| crystal | space group | functional | result |
|---|---|---|---|
| Cs2CuBrCl3 | I4mm | r2SCAN+rVV10 | Cu–Cl nearest-neighbor distance 2.32 Å; Cu–Br nearest-neighbor distance 2.48 Å; Cs–Cl nearest-neighbor distance 3.42 Å |
| Ti3CS | Cmcm | r2SCAN meta-GGA | volume-normalised absorption cross-section of a small spherical particle in water over 400–700 nm 17 μm²/μm³; volume-normalised absorption cross-section of a small spherical particle in water over 700–1350 nm 4.8 μm²/μm³ |
| lanthanum gallium tin oxide (La4GaSnO) | Cmcm | r2SCAN meta-GGA | La–O nearest-neighbor distance 2.45 Å; La–Ga nearest-neighbor distance 3.06 Å; La–Sn nearest-neighbor distance 3.30 Å |
| rhodium nickel antimonide (Rh2NiSb) | I4/mmm | r2SCAN meta-GGA | plasma frequency ω_p 3.01 eV; RMS Fermi velocity 2.67 ×10⁵ m/s; figure of merit ρ_0λ 17.8 ×10⁻¹⁶ Ω m²; minimum unscreened plasma frequency 2.70 eV; highest plasma frequency ω_p in any direction 3.55 eV; electrical resistivity times electron mean free path (ρ·λ) for transport along the best axis 15.4 ×10⁻¹⁶ Ω m² |
| RbIn(SeO3)2 | Pnma | r2SCAN shifted to the HSE06 gap | E_onset (direct absorption, α = 1/μm) 5.22 eV; computed onset energy in excess of the band gap E_g 0.39 eV; E_onset (direct absorption, α = 10/μm) 5.77 eV; optical absorption coefficient for vertical transitions at a wavelength of 589 nm 0.00 per μm; ideal solar cell efficiency for a 0.5 μm thick absorber with direct absorption only 0.0 % |
| La-Sc-Pd-Al compound LaSc2Pd4Al | R-3m | r2SCAN meta-GGA | bare intraband plasma frequency ħω_p 2.86 eV; lowest plasmon energy ħω_pl 12.08 eV; quasi-static Q_LSPR (−ε_1/ε_2) at 633 nm 0.82; solar absorptance α_s (opaque) 39 %; T_lum (film thickness 10 nm) 40 %; width of the photon-energy range with hyperbolic dispersion 0.00 eV |
| LiTaO3 | R-3c | r2SCAN meta-GGA | principal EFG component V_zz at the Li site 0.25 ×10²¹ V/m²; electric field gradient asymmetry η at the lithium nucleus 0.00; magnitude of C_Q(Li) 0.242 MHz; maximum lithium nuclear quadrupole resonance (NQR) frequency 0.121 MHz; principal EFG component V_zz at the Ta site -1.28 ×10²¹ V/m²; electric field gradient asymmetry η at the tantalum nucleus 0.00 |
| AsTeSe | C2/m | r2SCAN+rVV10 shifted to the HSE06 gap | computed onset energy in excess of the band gap E_g 0.14 eV; E_onset (direct absorption, α = 10/μm) 1.34 eV; optical absorption coefficient for vertical transitions at a wavelength of 589 nm 46 per μm; ideal solar cell efficiency for a 0.5 μm thick absorber with direct absorption only 19.7 % |
| CoRhIO6 | P-31c | r2SCAN meta-GGA | principal EFG component V_zz at the Co site 8.97 ×10²¹ V/m²; electric field gradient asymmetry η at the cobalt nucleus 0.00; magnitude of C_Q(Co) 91.1 MHz; maximum cobalt nuclear quadrupole resonance (NQR) frequency 19.5 MHz; principal EFG component V_zz at the Rh site -2.43 ×10²¹ V/m²; electric field gradient asymmetry η at the rhodium nucleus 0.00 |
| GeO2 | Cc | r2SCAN meta-GGA | electron mass 14° off the [10−1] direction 0.47 m0; electron mass 14° off the [101] direction 0.49 m0; electron effective mass along b 0.51 m0 |
| Bi2Cu3O8 | P21/c | r2SCAN+U | computed band-gap energy 0.00 eV |
| Y-Sc-Zn compound YScZn10 | Pmmm | r2SCAN meta-GGA | ε_2 at 0.5 eV excluding the intraband (Drude) term 31; ε_2 at 0.75 eV excluding the intraband (Drude) term 20; ε_2 at 1 eV excluding the intraband (Drude) term 19; ε_2 at 1.25 eV excluding the intraband (Drude) term 21; ε_2 at 1.5 eV excluding the intraband (Drude) term 24; ε_2 at 2 eV excluding the intraband (Drude) term 21 |
| LaRuGe2Si | I4mm | r2SCAN meta-GGA | reflectance at 450 nm 48 %; reflectance at 550 nm 55 %; reflectance at 633 nm 58 %; reflectance at 650 nm 58 % |
| Ag-Au-In compound Ag12Au3In | P4/mmm | r2SCAN meta-GGA | lightness (L*) 96; CIE a* -2; b* coordinate in CIELAB colour space 7; C* (CIELAB color) 7 |
| NaAg2ICl8 | P2/m | r2SCAN+rVV10 | Ag–Cl nearest-neighbor distance 2.47 Å; I–Cl nearest-neighbor distance 2.52 Å; Na–Cl nearest-neighbor distance 2.65 Å |
| Ba-Pd-Pt-Ga compound Ba2Pd3PtGa4 | P-4m2 | r2SCAN meta-GGA | lightness (L*) 83; CIE a* -2; b* coordinate in CIELAB colour space 11; C* (CIELAB color) 12 |